{"compound": "zinc monoxide", "space_group": "P6₃mc", "system": "I2 stacking fault on (0001), in-plane biaxial strain of +2% (positive = tensile)", "method": "r²SCAN", "remark": "not checked against measurements", "fault energy per unit area [mJ/m²]": 102}
{"compound": "gaseous InMe2(GeH3)", "system": "name: (germyl)dimethylindium", "method": "binary-encounter-Bethe (BEB) theory on Hartree-Fock orbitals with an ωB97M-V threshold", "remark": "not checked against measurements", "kiz (Maxwellian, Te = 2 eV) [m³/s]": 5.6e-16, "kiz (Maxwellian, Te = 3 eV) [m³/s]": 4e-15, "kiz (Maxwellian, Te = 5 eV) [m³/s]": 2.4e-14, "kiz (Maxwellian, Te = 10 eV) [m³/s]": 1.1e-13}
{"compound": "atomic Cl adsorbed on bare cubic TaN(100), distorted", "system": "θ = 0.65 nm⁻²", "method": "RPBE", "remark": "the same calculation in r2SCAN+rVV10 missed its lab check; the thin slab distorts; the surface is metastable, as it has a lower form", "ΔE_ads (negative means binding) [eV]": -3.96, "Ead referenced to 0.5 Cl₂ [eV]": -2.66}
{"compound": "Cd–H bond in gas-phase CdH", "method": "CCSD(T)//ωB97X-D3(BJ)", "remark": "not checked against measurements", "BDE at 0 K [eV]": 0.66}
{"compound": "moly disilicide", "space_group": "I4/mmm", "system": "C11b structure, uniaxial compression along [001], all other stress components relaxed", "method": "r²SCAN", "Young's modulus E in the linear elastic regime [GPa]": 507}
{"compound": "one Ni atom on free-standing graphene with a single C vacancy, at 4% biaxial tension", "method": "r2SCAN+rVV10", "remark": "this method missed its lab check", "E_ads at the most favorable site, referenced to the isolated atom, positive for binding [eV]": 7.21, "saddle-point energy for permeation relative to the free atom [eV]": -6.11, "relative energy of the deepest site (zero: Ni atom in its bulk) [eV]": -2.36, "relative energy of the pass-through transition state (zero: Ni atom in its bulk) [eV]": -1.26, "most favourable site energy, adatom on the perfect sheet taken as zero [eV]": -5.55, "transition-state energy for passing through the sheet, relative to an adatom on the pristine sheet [eV]": -4.45}
{"compound": "single Mo_Si defect 1.5 Å beneath the Si-terminated CoSi₂(111) surface", "method": "rev-vdW-DF2", "perpendicular height of molybdenum measured from the outermost atoms of the clean surface [angstrom]": -1.32, "off-centre displacement of the molybdenum atom [angstrom]": 0.14, "distance between Mo and the closest Co atom [angstrom]": 2.31, "distance between Mo and the closest Si atom [angstrom]": 2.61, "AIM atomic charge q_Mo [e]": 0.65, "maximal displacement magnitude among host atoms [angstrom]": 0.07}
{"compound": "the reaction CH3C(O)NCH2* → CH3C(O)NCH* + H* on Cu(111)", "method": "r2SCAN+rVV10//rev-vdW-DF2", "remark": "not checked against measurements", "ΔrE for separately adsorbed species [eV]": 0.66}
{"compound": "wurtzite AlN with C replacing N at the 180° domain wall on (101̄0)", "system": "IDB* zigzag wall, q = -1, 185 Å² of wall per defect", "method": "r2SCAN+rVV10", "remark": "not checked against measurements; uncorrected for its images' field, which can attract the wall", "domain-wall binding energy of the defect (positive = bound) [eV]": 0.033, "abs(E_domain 1 − E_domain 2) of the defect [eV]": 0.000}
{"compound": "Ruddlesden-Popper Sr2TiO4 with 2 Al for Ti and 1 O vacancy in 4 formula units", "system": "lowest arrangement found, stress-free, space group Cmmm", "method": "GGA-PBEsol", "remark": "not checked against measurements", "frequency of the lowest optical mode at Γ in the 27-atom cell without LO-TO splitting [1/cm]": 74, "highest Γ-point optical phonon frequency (27-atom cell, without LO-TO splitting) [1/cm]": 884}
{"compound": "zirconium trialuminide", "space_group": "Pm3̄m", "system": "Al monovacancy (VAl)", "method": "LAK + defect scattering theory", "remark": "not checked against measurements", "specific residual resistivity (dilute limit) [μΩ cm per at.%]": 5.29}
{"compound": "Al₂O₃-on-Al₀.₂₅Ga₀.₇₅N heterostructure with (0001) substrate orientation", "system": "O atom (bonded to 3 Al at 1.70 to 2.01 Å; 2.6 Å from the defect's centre; 2.9 Å into the amorphous Al2O3 from the interface at the N face (000-1) of Al0.25Ga0.75N) at an O vacancy (charge 0; 1.1 Å into the amorphous Al2O3 from the interface at the N face (000-1) of Al0.25Ga0.75N) in a stack", "method": "r2SCAN ΔSCF on HSE06 geometries", "remark": "atoms' shifts narrowly missed their lab check; one small model of the interface; the glass has partly ordered; atoms move off their sites", "O 1s binding energy shift with respect to the same atom without the defect [eV]": -0.34}
{"compound": "PSG with a 1:8 P:Si atomic ratio (modeled as Si₃₂P₄O₇₄)", "system": "reaction Si-O + NH3 → Si-NH2 + H-O of one molecule with one Si-O bond, in the product state after cleavage of one typical Si–O bond (length 1.61 Å, Si–O–Si angle 156°, Si center bound to 4 O, departing O to 2 Si)", "method": "r2SCAN+rVV10", "remark": "the glass is a bond-switching model; other bonds change too; the attacked bond doesn't fully break", "attacked-Si Bader charge [e]": 3.25, "AIM charge on the departing oxygen atom [e]": -1.52, "partial charge (Bader) on the molecule's N [e]": -1.70, "Bader charge on the transferred H atom [e]": 0.69}
{"compound": "Mo", "space_group": "Im-3m", "system": "interstitial Br, under 1 bar of Br2, if no compound forms", "method": "PBEsol on rescaled r2SCAN geometries", "remark": "not checked against measurements; the small cell strains the interstitial, raising its energy", "log10 of the bromine solubility (atoms per host atom) at 100 °C": -113.1, "log10 of the bromine solubility (atoms per host atom) at 400 °C": -64.5, "log10 of the bromine solubility (atoms per host atom) at 800 °C": -41.9}
{"compound": "yttrium–niobium neutral-atom pair in isolation", "system": "most stable electronic state found within the spin-unrestricted approach", "method": "scalar-relativistic r2SCAN", "⟨S²⟩ value at R = 0.3 Å": 1.00, "⟨S²⟩ value at R = 0.4 Å": 2.00, "⟨S²⟩ value at R = 0.45 Å": 0.00, "⟨S²⟩ value at R = 0.5 Å": 0.00, "⟨S²⟩ value at R = 0.6 Å": 0.00, "⟨S²⟩ value at R = 0.7 Å": 0.00}
{"compound": "tetragonal (P42/nmc) HfO2 with Bi on 6.25% of the cation sites and compensating vacancies on 1.56% of the O sites", "system": "stress-free, one quasi-random Hf30Bi2O63 cell", "method": "r2SCAN+rVV10", "remark": "the tetragonal cell is distorted, and is tetragonal only on average", "cell volume divided by the number of cation sites [Å3]": 33.55}